Simulation summary

| Compound | Symmetry | Functional | ΔE_hull [meV/atom] | Atomisation energy per atom [eV/atom] | Mass density [g/cm^3] | Formation energy per atom including spin-orbit coupling [eV/atom] |
|---|---|---|---|---|---|---|
| La2ZrN2Te2 | #139 | r²SCAN | 75 | 5.75 | 6.73 | -1.792 |